Calculated properties

| compound | space group | case | theory | lowest direct Eg^QP (G0W0 from r2SCAN) [eV] | offset of the smallest direct gap above the band gap in G0W0 starting from r2SCAN [eV] |
|---|---|---|---|---|---|
| orthorhombic Cs2NaLaP2 | Ibam | start: r²SCAN | G0W0@r²SCAN | 2.28 | 0.00 |
| α-LiAlO2 | R-3m | start: r²SCAN | G0W0@r²SCAN | 10.33 | 0.13 |
| tetragonal Zn4TeS3 | I-42m | start: r²SCAN | G0W0@r²SCAN | 3.08 | 0.00 |
| orthorhombic Rb2AgVSe4 | Fddd | start: r²SCAN | G0W0@r²SCAN | 1.90 | 0.15 |